{"compound": "Nb₂Pd₃Pt₃", "space_group": "C222", "method": "r²SCAN+rVV10", "remark": "doubtful: it includes the strain energy of another functional's geometry", "formation energy [eV per atom]": -0.60}
{"compound": "Mg₃RhGa₂", "space_group": "Immm", "method": "MACE-MPA-0 (machine-learned potential)", "remark": "doubtful: it relaxed to a cell whose proportions differ from the given one's by over 8%", "formation energy [eV per atom]": -0.35}
{"compound": "MgZn₃S₂Se₂", "space_group": "R3m", "method": "r²SCAN+rVV10", "formation energy [eV per atom]": -1.08}
{"compound": "Mg₆Zn₂N", "space_group": "Fm3̄m", "method": "r²SCAN", "formation energy [eV per atom]": -0.25}
{"compound": "SrMg2TeO6", "space_group": "R-3", "method": "HSE", "formation energy [eV per atom]": -2.15}
{"compound": "Ta₂CSi", "space_group": "Pmc2₁", "method": "PET-MAD-S 1.6 (machine-learned potential)", "formation energy [eV per atom]": -0.23}
{"compound": "SrAgSb", "space_group": "P6̄m2", "method": "r²SCAN", "formation energy [eV per atom]": -0.82}
{"compound": "Sn₃NbS₂Se₃", "space_group": "P3m1", "method": "r²SCAN+rVV10", "formation energy [eV per atom]": -0.43}
{"compound": "KTlI₂", "space_group": "R3m", "method": "SG4", "formation energy [eV per atom]": -1.07}
{"compound": "Zn₃STe₂", "space_group": "Imm2", "method": "r²SCAN+rVV10", "formation energy [eV per atom]": -0.66}
{"compound": "YTeH", "space_group": "P6̄m2", "method": "r²SCAN+rVV10", "formation energy [eV per atom]": -1.38}
{"compound": "PbGeO₄", "space_group": "P2₁/c", "method": "DFT-LDA", "formation energy [eV per atom]": -1.55}